{"formula": "GaInSr2S5", "sg": "Cmc21", "case": "at 300 K", "xc": "r2SCAN", "upper cut-off frequency enclosing 50% of the integrated spectral thermal conductivity κ(ω) for 100 nm grains [cm-1]": 52, "upper cut-off frequency enclosing 90% of the integrated spectral thermal conductivity κ(ω) for 100 nm grains [cm-1]": 175}